First-principles data

monoclinic AuBaF6Fe (C2, no. 5) by DFT (PBEsol) (remark: doubtful: two programs disagree under PBEsol) => net magnetization 0.56 μB per atom